Computed values

formula  symmetry  system  method  remark  result
Ta8Pt  I4/mmm  (100) surface, 4.8 Å film  r²SCAN+SOC  -  near-Fermi-level density of states (DOS, window half-width ≈ 0.2 eV) 1.046 states/eV per atom
Zr3Pd4P2As2  I-42m  -  r2SCAN  -  CBM effective mass 0.50 m0
ordered Cs0.5Rb1.5NaAs  P3m1  -  r2SCAN  -  enthalpy of formation -0.47 eV per atom
TaV2Ge6  C222  vanadium-site zirconium (Zr_V), 1 in every 8 substituted  r2SCAN  -  ΔE_sub -1.00 eV
TiRhCu4  F-43m  neutral titanium antisite on the rhodium site (Ti_Rh), 24-atom cell, chemical potentials of the pure elements  PBEsol  -  formation energy 0.70 eV
Ba2In5Al3  P-4m2  neutral In vacancy (site 3 of 4), 30-atom cell  LDA  -  near-Fermi-level density of states (DOS, window half-width ≈ 0.4 eV) 0.341 states/eV per atom
TaNbP4  P1  -  PET-OMat-S (machine-learned potential)  -  compression modulus 139 GPa
VWMoPd  I4mm  -  PBEsol  -  isotropic shear modulus μ (Hill approximation) 93.42 GPa; E_VRH 249.2 GPa; ΔE_mix vs. P4/nmm V2MoPd and P4/nmm W2MoPd 7.479 meV per atom; Hill-averaged Poisson ratio 0.334; longitudinal wave velocity of the polycrystalline aggregate 5.505 km s⁻¹; transverse acoustic velocity v_T in polycrystalline form 2.749 km s⁻¹
Mg15Sc  P-6m2  neutral H interstitial, 48-atom cell  r2SCAN  -  maximum host-atom displacement 0.090 Å
NbIn  I4/mmm  neutral Nb-on-In antisite, 24-atom cell  r2SCAN  -  near-Fermi-level density of states (DOS, window half-width ≈ 0.4 eV) 0.639 states/eV per atom
NbCuAl  I4mm  -  PET-OMat-S (machine-learned potential)  -  enthalpy of formation -0.24 eV per atom
Nb3CAs  Cmcm  -  PBEsol  -  mean atomic volume 14.5 Å^3/atom
(010)-oriented strontium sulfite surface  P21/m  5.3 Å thin film  LDA  -  electron affinity 1.95 eV
Sr3Fe2GaO9  P-3m1  iron-site vanadium, 1 in every 6 substituted  PBEsol  -  ΔE_sub -4.64 eV
CuAl2AsSe2  I-4m2  Sb substituting for Se, 1 in 10  DD-r²SCANH  -  theoretical HOMO-LUMO energy gap ΔE_HL 0.912 eV; total spin moment m_s of the cell 1 μB; maximum spin magnetic moment on a single atom 0.202 μB
(110)-oriented NaCl-type ruthenium monohydride surface  -  8.4 Å thin film  PBEsol  -  near-Fermi-level density of states (DOS, window half-width ≈ 0.2 eV) 0.611 states/eV per atom
RhPoAt  C2/m  ultrathin sheet, 1-layer  r²SCAN+D3(BJ)  -  enthalpy of formation -0.24 eV per atom
Sr4RhAg2  -  (110)-oriented slab, around 13 Å in thickness, indices relative to the ordered structure's axes  LDA  -  near-Fermi-level density of states (DOS, window half-width ≈ 0.2 eV) 0.660 states/eV per atom
(11-20)-oriented lanthanum lutetium oxide surface  P3m1  5.6 Å thin film  r2SCAN  -  average nearest-neighbour interatomic distance 2.180 Å; separation of the film's two opposite outermost atomic planes 4.568 Å; shortest nearest-neighbor distance 2.006 Å
(001)-oriented RbTiSe2 surface  C2/c  8.3 Å thin film  HSE06  -  total magnetic moment per atom 0.25 Bohr magnetons per atom
K2YO6I  Fm-3m  -  PBEsol  doubtful  hole effective mass (harmonic mean over directions) 1.747 m0
Zr2Fe2In  P4/mbm  zirconium-site sodium (Na_Zr), 1 in every 12 substituted  MS-PBEl  -  near-Fermi-level density of states (DOS, window half-width ≈ 0.4 eV) 0.757 states/eV per atom; spin polarisation of the electronic states near the Fermi level -10.40 %; total spin moment m_s of the cell 20.68 μB; maximum spin magnetic moment on a single atom 2.343 μB
Mg2BN2Br  C2/c  (001) surface, 12.2 Å film  PBEsol  -  ionization energy 5.97 eV
Ti3Co4Al  P4/mmm  aluminum-site silicon (Si_Al), 1 in every 4 substituted  r2SCAN  -  near-Fermi-level density of states (DOS, window half-width ≈ 0.4 eV) 0.406 states/eV per atom; spin polarisation of the electronic states near the Fermi level 81.05 %; total spin moment m_s of the cell 12.75 μB; maximum spin magnetic moment on a single atom 1.234 μB